r2SCAN on HSE06 geometries run on InGaZnO4 in P2/m, interstitial N, Ga and Zn ordered in rows, charge +1, spin 1, about Cs symmetry, nucleus: O with 2 Ga at 1.87 to 2.06 Å and 2 Zn at 1.98 to 1.99 Å, 3.57 Å from the atom with the most spin (remark: this charge is never the stable one; in a test radical the isotropic part was over 25% off the all-electron value) finished: ¹⁷O isotropic hyperfine coupling constant = -3.99 MHz, anisotropic ¹⁷O hyperfine coupling constant b (A∥ = a + 2b) = -1.43 MHz
r2SCAN+rVV10 run on short-circuited SrIrO3(001)/wurtzite AlN(0001)/SrIrO3(001) capacitor with SrO-terminated electrodes, 8 cation planes thick, cubic perovskite SrIrO3 strained to fit the film, abrupt single-domain model, planes counted from the interface that the polarization points away from (remark: not checked against measurements; an electrode reconstructed) finished: out-of-plane polar off-centering of cations relative to anions in cation plane 1 = 0.52 angstrom, out-of-plane polar off-centering of cations relative to anions in cation plane 2 = 0.52 angstrom, out-of-plane polar off-centering of cations relative to anions in cation plane 3 = 0.54 angstrom, out-of-plane polar off-centering of cations relative to anions in cation plane 4 = 0.54 angstrom, out-of-plane polar off-centering of cations relative to anions in cation plane 5 = 0.54 angstrom, out-of-plane polar off-centering of cations relative to anions in cation plane 6 = 0.54 angstrom
DFT-r2SCAN run on Al at the Σ11 (113)[1-10] symmetric tilt grain boundary of fcc Ir, one solute atom per 0.86 nm² (remark: not checked against measurements) finished: FS segregation energy with the solute staying at the site exposed by cleavage, substitutional site in bulk Ir as zero (negative = bound) = -0.47 eV
transition-state theory on r2SCAN+rVV10 run on methyl-terminated amorphous SiO2 with residual OH (2.8 Si-CH3 and 1.4 OH per nm²), a model of SiOCH, reaction [C8H18O3P]* + Ru(tmm)(CO)3 → [C8H18O3P]Ru(tmm)(CO)2* + CO (Ru(tmm)(CO)3 = tricarbonyl(trimethylenemethane)ruthenium) at a full inhibitor layer of octylphosphonic acid (bound by OctPO3H2 + OH* → PC8H18O3* + H2O; 0.7 per nm²), 1.45 nm² cell, gas at 10 Pa (remark: not checked against measurements; an unconfirmed saddle; one patch of a glass that a learned potential made; the separated products may be too high; the slab may have a lower form; with estimated vibrations) finished: log10 of the site-normalised net rate (s⁻¹) at 150 °C, parallel reactions not considered = -17.3, log10 of the site-normalised net rate (s⁻¹) at 250 °C, parallel reactions not considered = -14.1, log10 of the site-normalised net rate (s⁻¹) at 350 °C, parallel reactions not considered = -11.9
r2SCAN+rVV10 run on t-ZrO2:Zn (P42/nmc) with 3.12% Zn on the cation sublattice and 1.56% charge-compensating V_O on the O sublattice, clamped to the polar phase's (001) plane at -2% biaxial strain, in its own lowest orientation, one quasi-random Zr31ZnO63 cell finished: calculated density = 6.077 g/cm3, effective polar phonon wavenumber = 218 cm^-1
r2SCAN-D4/SMD//B3LYP-D4 with 12 explicit outer waters run on aqueous half-reaction [RuF(OH)(H2O)4]²⁺ + e⁻ ⇌ [RuF(OH)(H2O)4]⁺ (remark: the method's mean absolute error on like measurements is 0.30 V) finished: standard reduction potential on the SHE scale = 0.57 V
DFT-r2SCAN run on Ni3Mg2P in R-3m (remark: not checked against measurements) finished: resistivity–mean free path product for transport along a, constant-λ approximation = 16.7 ×10⁻¹⁶ Ω m², c-axis ρ₀λ figure of merit in the constant-mean-free-path approximation = 5.99 ×10⁻¹⁶ Ω m², direction-averaged ρ₀λ product (constant mean free path approximation) = 10.4 ×10⁻¹⁶ Ω m²
ωB97M-V//ωB97X-D3(BJ) run on the gas-phase dissociative electron attachment e⁻ + MgCl(OMe) → MgCl + OCH3⁻ (remark: not checked against measurements) finished: thermochemical onset at 0 K = 2.57 eV
rev-vdW-DF2//r2SCAN+rVV10 run on hydroxylated monoclinic ZrO2(-111) facet bearing 4.5 bridging OH groups per square nanometer, reaction O-H* + HfCl4 → O-HfCl3* + HCl at a full inhibitor layer of butanethiol (bound by BuSH + OH* → C4H9S* + H2O; 3.0 per nm²), 1.33 nm² cell (remark: not checked against measurements; from a constrained structure, not a true saddle; the products lie above the transition state) finished: ETS relative to the separated reactants = -1.04 eV, shift of the transition-state energy by the inhibitor, inhibited less uninhibited surface, each at its best site = 0.91 eV
HISS run on V_O + 2 H near the a-Al2O3/a-InGaZn4O7 interface, 0.2 Å into the amorphous InGaZn4O7 from interface 2 (remark: one site in one model; a lower structure may be missing; the passivant doesn't stay bonded at the defect; includes a wider rearrangement of the stack; not checked against measurements) finished: energy of reaction for passivation, atoms referenced to H2 molecules, Fermi energy at midgap of a-InGaZn4O7 (negative = exothermic) = -3.61 eV
PBE0-D3(BJ)//ωB97X-D3(BJ) run on the gas-phase dissociative electron attachment e⁻ + FeF(CO)3 → Fe(CO)3⁻ + F (remark: not checked against measurements; a ground state's spin is unsure) finished: thermochemical onset at 0 K = 2.76 eV
ωB97X-D3(BJ) run on gas-phase reaction MoOCl4 + SiH(OSiH3)3 → MoH(O)Cl3 + SiCl(OSiH3)3, second reactant: a molecular model of a hydride; surface modeled: silica finished: activation entropy at 298 K and 1 bar relative to the separated reactants on the singlet surface = -202.8 J/(mol K), ZPE contribution to ΔH‡ relative to the separated reactants on the singlet surface = 4.2 kJ mol⁻¹